First-principles data

Formula	Symmetry	Case	Theory	Remark	a_iso(⁹¹Zr) [MHz]
monoclinic ZrO2	P21/c	Ge on Zr's site next to Si on Zr's site, charge +1, spin 1/2, about C1 symmetry, nucleus: Zr with 7 O at 2.00 to 2.44 Å, 2.12 Å from the atom with the most spin	HSE06	the isotropic part is numerically unsure by about 3 MHz; the isotropic part lacks core polarization	12.7